formula; symmetry; case; functional; remark; result
cubic Sr₂ZnMoO₆; -; -; LAK; doubtful; hole effective mass mh* harmonically averaged over directions 0.742 m_e
K5ClBr4; I4/mmm; -; PBEsol+D3; -; "hole effective mass mh* harmonically averaged over directions 1.429 m_e; GH 8.20 GPa; Young's modulus E in the Hill approximation 20.94 GPa; elastic tensor component C11 26.04 GPa; elastic tensor component C12 16.19 GPa"
FeP₂ (iron diphosphide); Pnnm, orthorhombic; in the FeAs₂ lattice; PBE; doubtful; hole effective mass mh* harmonically averaged over directions 1.613 m_e
Sn₃GeSi₂N₈; Pm, monoclinic; -; r²SCAN; doubtful; hole effective mass mh* harmonically averaged over directions 1.632 m_e
MgAl₂HfO₆ (magnesium aluminum hafnium oxide); Imm2, orthorhombic; -; PBEsol; -; hole effective mass mh* harmonically averaged over directions 1.259 m_e
Hf₃ZrO₈ (hafnium zirconium oxide); P1̄, triclinic; -; PBE; doubtful; hole effective mass mh* harmonically averaged over directions 1.278 m_e
InSe; -; sheet; PBEsol; -; hole effective mass mh* harmonically averaged over directions 3.773 m_e
LaLuTaNbO₈; P2, monoclinic; biaxially strained by +1% in the (010) plane; AM05; -; hole effective mass mh* harmonically averaged over directions 1.911 m_e